Calculated properties

| Crystal | Space group | System | Method | Remark | Result |
|---|---|---|---|---|---|
| BaZn | Pm3̄m | - | mBEEF | - | N(E) within ~0.2 eV of E_F 0.792 states/eV per atom; average electron speed at the Fermi level 5.978 10⁵ m/s |
| Ti2NiSi | P4/mmm | on the lattice of V2NiSi | HISS | - | N(E) within ~0.2 eV of E_F 0.285 states/eV per atom; spin polarization near E_F 28.73 %; highest spin magnetic moment among all atomic sites 0.847 Bohr magnetons |
| Cu₃Sn | P6₃/mmc | +2% biaxial strain in the (0001) plane | OFR2 | - | N(E) within ~0.2 eV of E_F 0.284 states/eV per atom; average in-plane stress (σ_xx + σ_yy)/2 (tensile > 0) 2.899 GPa |
| Ta₃Nb₃CN₂ | P3m1 | - | r2SCAN meta-GGA | - | N(E) within ~0.2 eV of E_F 0.404 states/eV per atom |
| IrRh₃ | Cmmm | - | r2SCAN meta-GGA | - | N(E) within ~0.2 eV of E_F 1.197 states/eV per atom; average electron speed at the Fermi level 5.368 10⁵ m/s; orientationally averaged unscreened plasma frequency 9.629 eV; orientation-averaged ρλ product 3.611 10⁻¹⁶ Ω m² |
| Sr₂Ir₂AlSi | P4mm | - | HSE12 | - | N(E) within ~0.2 eV of E_F 0.408 states/eV per atom; Hill shear modulus 40.69 GPa; Hill Young's modulus E_H 94.10 GPa; single-crystal elastic constant C11 181.9 GPa; single-crystal elastic constant C12 45.71 GPa; single-crystal elastic constant C13 20.31 GPa |
| AlB2-type VB₂ | - | +3% uniaxial strain along [0001], other dimensions held | HSE06 hybrid DFT | - | N(E) within ~0.2 eV of E_F 0.315 states/eV per atom; average electron speed at the Fermi level 5.968 10⁵ m/s; elastic strain energy 11.77 meV/atom; longitudinal stress in uniaxial tension (+) or compression (−) 15.88 GPa |
| AgGeSeS2 | C2/m | +3% biaxial strain in the (001) plane | r²SCAN+D3(BJ) | - | N(E) within ~0.2 eV of E_F 0.620 states/eV per atom; elastic strain energy 6.467 meV/atom; average in-plane stress (σ_xx + σ_yy)/2 (tensile > 0) 1.489 GPa |
| Mo₆RuAl | Pm3̄ | - | DFT (PBEsol) | doubtful: the average over energy may be far from the value at the Fermi level itself, and can even change the other way | N(E) within ~0.2 eV of E_F 1.259 states/eV per atom |
| La₄Sc | R3̄m | at 1.5 GPa | HSE06 hybrid DFT | - | N(E) within ~0.2 eV of E_F 1.116 states/eV per atom |
| YZrCu₂Ga₂ | P6̄m2 | - | r2SCAN meta-GGA | - | N(E) within ~0.2 eV of E_F 0.751 states/eV per atom; orientationally averaged unscreened plasma frequency 3.155 eV; ħω_p,ab 3.141 eV; c-axis Drude plasma frequency 3.182 eV; orientation-averaged ρλ product 13.79 10⁻¹⁶ Ω m²; ρλ perpendicular to the c-axis 16.96 10⁻¹⁶ Ω m² |
| LaAgZnGa₂ | I4̄m2 | - | HSE12+SOC | - | N(E) within ~0.2 eV of E_F 0.286 states/eV per atom |
| Zr₄InN₂S | P6̄m2 | on the lattice of Zr4InC2S | mBEEF | - | N(E) within ~0.2 eV of E_F 0.417 states/eV per atom |
| RuSi | Pnma | - | TPSS | - | N(E) within ~0.2 eV of E_F 0.675 states/eV per atom |
| Ni₇Ge | Fm3̄m | +3.6% biaxial strain in the (001) plane | r²SCAN+SOC | - | N(E) within ~0.2 eV of E_F 0.953 states/eV per atom; highest spin magnetic moment among all atomic sites 0.783 Bohr magnetons; maximum magnitude of the site-projected orbital moment 0.061 Bohr magnetons |
| MgCuZnCdSe₄ | I4̄ | at 4 GPa | r²SCAN+D4 | - | N(E) within ~0.2 eV of E_F 0.613 states/eV per atom |